compound & symmetry & system & theory & remark & result \\
\hline
Pb$_3$ZnSTe$_3$ & Amm2 & - & DFT (PBEsol) & - & formation energy -0.35 eV per atom \\
Ca$_3$Ag$_3$As$_2$P & P$\bar{6}$2m & - & DFT (PBEsol) & - & formation energy -0.81 eV per atom \\
(010) Rb$_2$CuTaSe$_4$ surface & Fddd & slab thickness = 6.9 Å & HSE06 hybrid DFT & - & mean distance to the nearest neighbour 2.632 Å; distance between the film's outermost nuclei 5.471 Å; shortest distance between two atoms 2.386 Å \\
In$_4$Ga$_4$SeTe$_7$ & Pm & neutral In$_{\mathrm{Ga}}$ (site 2 of 4), 32-atom simulation cell, with respect to the elemental phases & HSE06+D3(BJ) & doubtful: it includes the strain energy of another functional's geometry & formation energy -0.05 eV \\
Cd$_3$ZnS$_3$Se & Cm & In$_{\mathrm{Zn}}$, substituted fraction x = 1/4 & DFT-LDA & doubtful: it includes the strain energy of another functional's geometry & substitution energy 1.04 eV \\
ZrTe2 & C2/m & - & HSE06 hybrid DFT & - & density of states within about 0.4 eV of the Fermi level 0.251 states/eV per atom \\
Ta$_2$Mo$_3$ & I4/mmm & neutral Mo$_{\mathrm{Ta}}$, molybdenum-rich, 25 atoms/cell & PET-MAD-S 1.6 (machine-learned potential) & - & formation energy -0.02 eV \\
(100) Ba$_4$SbTe$_2$Cl surface & I4/mmm & slab thickness = 3.4 Å & r2SCAN meta-GGA & - & ionization potential 3.07 eV \\
LiCNS & Pnma & - & r2SCAN meta-GGA & - & volume 15.1 Å³ per atom \\
Ra$_2$ZnBi$_2$ & C2/c & neutral Zn$_{\mathrm{i}}$, 30-atom simulation cell, with respect to the elemental phases & r2SCAN meta-GGA & - & formation energy 1.15 eV \\
cobalt tellurite (CoTeO$_3$) & Pnma & (001) surface, slab thickness = 7.9 Å & DFT (PBEsol) & not the ground state & surface energy 0.61 J/m² \\
Cd$_4$GaP$_7$ & P1 & middle impurity pair & HSE06 hybrid DFT & - & theoretical widest gap near the Fermi level 0.687 eV; theoretical gap between filled and empty levels 0.687 eV; interaction energy of the pair (negative for attraction) -0.222 eV \\
(11$\bar{2}$0) LaMnSbO$_6$ surface & P312 & slab thickness = 7.7 Å & HSE06 hybrid DFT & - & net magnetic moment 0.33 μB per atom \\
(100) LaPdSb$_2$ surface & P4/nmm & slab thickness = 6.7 Å & DFT (PBEsol) & - & surface energy 0.96 J/m² \\
CrFeCo2 & I-4m2 & (100) surface, 5.2 Å film & PBEsol+DMFT & - & largest lasting moment of a d shell in the paramagnet 3.389 μB; largest instantaneous moment of a d shell 3.704 μB \\
Cu3Au-type MgPt$_3$ & - & - & r2SCAN+SOC & - & density of states within about 0.4 eV of the Fermi level 0.734 states/eV per atom \\